| Formula | Space group | Case | Theory | Result | measured |
|---|---|---|---|---|---|
| ZrPt3Si4 | Pm | Ta substituting for Zr, under -3% of biaxial strain in the (001) plane (on the ordered crystal's own axes), 1 in 4 | DFT (PBEsol) | lattice parameter along the a axis 5.517 Å; unit-cell parameter b 3.515 Å; unit cell dimension c 6.386 Å; mean distance between the dopant and its 10 nearest neighbours 2.715 Å; ΔV/V (per-atom volumes) -0.634 % | - |
| orthorhombic MoO4Si | Cmmm | - | DFT (PBEsol) | lattice parameter along the a axis 6.348 Å; unit-cell parameter b 6.550 Å; unit cell dimension c 2.685 Å; ρ 5.594 g cm⁻³; average nearest-neighbor distance 1.812 Å; mean Mo–neighbor distance (6 nearest neighbors) 2.010 Å | - |
| rhombohedral HfLi2O6W | R3 | - | DFT (PBE) | lattice parameter along the a axis 5.207 Å; unit cell dimension c 13.94 Å | - |
| orthorhombic Al3AsGaP3 | Pmm2 | Cd_Ga, on 1 of 4 sublattice sites | DFT (PBE) | lattice parameter along the a axis 3.959 Å; unit-cell parameter b 3.926 Å; unit cell dimension c 11.21 Å; mean distance between the dopant and its 4 nearest neighbours 2.550 Å; ΔV/V (per-atom volumes) 1.301 % | - |
| ZrHfO4 | P-4m2 | Y substituting for Zr, 25% Y | DFT (PBE) | lattice parameter along the a axis 3.652 Å; unit cell dimension c 5.247 Å; mean distance between the dopant and its 4 nearest neighbours 2.276 Å; ΔV/V (per-atom volumes) 1.959 % | - |
| orthorhombic AlTi | Pmmm | Ga_Al (next to 7 Al and 5 Ti), on 1 of 12 sublattice sites | DFT (PBEsol) | lattice parameter along the a axis 3.041 Å; unit-cell parameter b 3.760 Å; unit cell dimension c 8.523 Å; mean distance between the dopant and its 12 nearest neighbours 2.848 Å; ΔV/V (per-atom volumes) -0.235 % | - |
| AuCuAl4 | I422 | - | DFT (PBEsol) | lattice parameter along the a axis 6.142 Å; unit cell dimension c 5.048 Å | - |
| K2NiF4-type Ba2O4Pb | - | - | DFT (PBEsol) | lattice parameter along the a axis 4.323 Å; unit cell dimension c 13.26 Å | a = 4.296, c = 13.3 Å (K2NiF4 type) |
| K2CuAs | Cmcm | - | DFT (PBE) | lattice parameter along the a axis 10.15 Å; unit-cell parameter b 7.622 Å; unit cell dimension c 5.960 Å; ρ 3.121 g cm⁻³; average nearest-neighbor distance 2.892 Å; min. internuclear distance 2.357 Å | - |
| trigonal BiGeSb3Te7 | P3m1 | Sn_Sb (site 3 of 3), on 1 of 9 sublattice sites | rev-vdW-DF2 | lattice parameter along the a axis 4.314 Å; unit cell dimension c 23.69 Å; mean distance between the dopant and its 6 nearest neighbours 3.140 Å; ΔV/V (per-atom volumes) -0.283 % | - |
| rhombohedral O3ZnZr | R3c | - | DFT (PBEsol) | lattice parameter along the a axis 5.293 Å; unit cell dimension c 14.36 Å; ρ 5.851 g cm⁻³; average nearest-neighbor distance 2.012 Å; min. internuclear distance 2.002 Å | - |
| trigonal SSeSn | P3m1 | - | r2SCAN+D3(BJ) | lattice parameter along the a axis 3.744 Å; unit cell dimension c 18.31 Å | - |